Calculated properties

An F atom (bonded to Ti, and to Hf of the surface) of intact adsorbed TiF4 on amorphous HfO2 with 6.7 OH per nm² (coverage 0.84 per nm²) was studied in r2SCAN ΔSCF on r2SCAN+rVV10 geometries (remark: its lab check passed, but had no case like this; one small patch, and a learned potential made the glass; partly dissociated, with a bond stretched by over 18%; a bond of the surface opens), where its core-level F 1s binding energy (from the vacuum level of the adsorbate-free surface, calibrated to one measured line) equals 689.78 eV.